Within r2SCAN, a Ga atom (bonded to 4 O; 3.05 Å from the defect) at interstitial H (charge -1; as H on metal; nearest metals In at 1.8 Å, In at 2.0 Å, Ga at 3.0 Å, Ga at 3.0 Å and In at 3.1 Å) in amorphous InGaZnO4 (remark: not checked against measurements; a learned potential made the glass; usually not the lowest form at this charge; includes a lasting rearrangement of the glass; without the cell's charged background, about 0.2 eV higher per unit of positive charge; with the core hole its sign may differ) is found to have an initial-state Ga 1s binding-energy shift (relative to its element's mean in the defect-free film) of 0.11 eV and an initial-state Ga 1s binding-energy shift (relative to the same atom without the defect) of 0.16 eV. Within HSE06 ΔSCF on r2SCAN+rVV10 geometries, a surface O atom (bonded to Si; accepting an H bond from N, accepting an H bond from O; 0.2 Å below the adsorbate-free surface's top heavy atom) beside reacted NMe3 (turned into C3H10N (with H from the slab, with no bond to the surface)) on amorphous SiO2 surface with OH at an areal density of 4.1 nm⁻² (coverage 0.69 per nm²) (remark: its lab check passed, but had no case like this; one small patch, and a learned potential made the glass; the surface is metastable, as it has a lower form; other products may be lower) is found to have a core-level O 1s binding energy (from the vacuum level of the adsorbate-free surface, calibrated to one measured line) of 535.93 eV and a core-level O 1s binding-energy shift (relative to the substrate's own line) of -2.24 eV.